First-principles data

When an interstitial hydrogen atom next to substitutional titanium on the aluminum site in AlN (charge -1, spin 1/2, about Cs symmetry, nucleus: Al with 4 N at 1.85 to 1.91 Å, 3.25 Å from the atom with the most spin, mean of 2 alike) is calculated with DD-PBE0 on HSE06 geometries, the ²⁷Al C_Q is -3.40 MHz and the local spin population from Voronoi analysis is 0.003 electrons.
When substitutional gallium on the aluminum site next to substitutional carbon on the aluminum site in α-Al2O3 (charge +2, spin 1/2, about C1 symmetry, nucleus: Al with 6 O at 1.83 to 1.97 Å, 1.86 Å from the atom with the most spin) is calculated with PBEsol on HSE06 geometries, the ²⁷Al C_Q is -2.79 MHz and the local spin population from Voronoi analysis is -0.004 electrons.